DyRuB2 in Pnma; DFT (r2SCAN); bare Drude plasma energy 2.32 eV; smallest principal Drude plasma energy ħω_p 2.20 eV; lowest plasmon energy 19.28 eV; solar absorptance of an opaque sample 50 %; fraction of daylight transmitted by a 10-nm-thick film 24 %; hyperbolic bandwidth 0.00 eV
In2RhCa3 in C2/c, No. 15; DFT (r2SCAN); reflectivity at 450 nm 50 %; reflectivity at 550 nm 53 %; reflectivity at 633 nm 53 %; reflectivity at 650 nm 53 %
AcCa2KSe4 in P2/m, No. 10; r2SCAN+rVV10; average volume per atom 29.1 Å^3/atom
RhTi4Zr in C2/m, No. 12; DFT (r2SCAN); elastic constant C11 216 GPa; elastic constant C12 89.3 GPa; elastic constant C13 80.7 GPa; elastic constant C22 194 GPa; elastic constant C23 101 GPa; elastic constant C33 194 GPa
Mg7Sr2 in R-3m, No. 166; DFT (r2SCAN); D(EF) 0.55 per eV per atom
Zn2Pt9W in P4/mmm, No. 123; DFT (r2SCAN); D(EF) 0.61 per eV per atom
AlNi4Zr5 in P4/m, No. 83; DFT (r2SCAN); hyperbolic bandwidth 0.00 eV; absorptive part ε2 of the interband dielectric function averaged from 800 to 2500 nm 50
SrPF6Cl in R3m, No. 160; DFT (r2SCAN); energy above hull (E_hull) 35 meV/atom; E_coh 4.38 eV/atom; crystallographic density Dx 3.12 g/cm^3
LaInOSe2 in P4/nmm; DFT (r2SCAN); electron DOS effective mass 1.4 m_e; Nc at 300 K 4e+19 cm⁻³; energy of the next conduction band above the lowest one 0.21 eV; hole effective mass 1.2 m_e; m*_DOS,h 2.5 m_e; effective density of states for holes at T = 300 K 9.8e+19 cm⁻³
Ga4PtRh7 in P-1, No. 2; DFT (r2SCAN); Rh 4d PDOS at EF (states/eV/Rh atom) 0.95; Pt 5d PDOS at EF (states/eV/Pt atom) 0.58; Ga 4s PDOS at EF (states/eV/Ga atom) 0.044; Ga 4p PDOS at EF (states/eV/Ga atom) 0.14
MgBaRb2Cl6 in P2_1/c, No. 14; r2SCAN+rVV10; mean Bader basin volume V_Bader of Rb 28.7 Å³; mean Bader basin volume V_Bader of Ba 26.7 Å³; mean Bader basin volume V_Bader of Mg 5.6 Å³; mean Bader basin volume V_Bader of Cl 35.4 Å³
LaRhPtIn in P-6m2; DFT (r2SCAN); La 5d electron count per atom (filled states) 2.1; band center ε_5d − EF of occupied La states -2.51 eV; La 4f electron count per atom (filled states) 0.2; band center ε_4f − EF of occupied La states -1.95 eV; Rh 4d electron count per atom (filled states) 8.5; band center ε_4d − EF of occupied Rh states -1.81 eV